{"formula": "vapor-phase ligand metathesis of TaH2F3 with SiH4 giving TaH3F2 and SiH3F", "xc": "ωB97M-V//ωB97X-D3(BJ)", "Eckart tunneling factor at the highest transition state (100 °C)": 1, "Eckart tunneling factor at the highest transition state (200 °C)": 1, "Eckart tunneling factor at the highest transition state (300 °C)": 1, "Eckart tunneling factor at the highest transition state (400 °C)": 1}
{"formula": "the gas-phase oxidative addition Pt(CH3)2(CO)2 + HI → PtH(CH3)2I(CO)2", "xc": "ωB97M-V//ωB97X-D3(BJ)", "Eckart tunneling factor at the highest transition state (100 °C)": 1.1, "Eckart tunneling factor at the highest transition state (200 °C)": 1.1, "Eckart tunneling factor at the highest transition state (300 °C)": 1, "Eckart tunneling factor at the highest transition state (400 °C)": 1}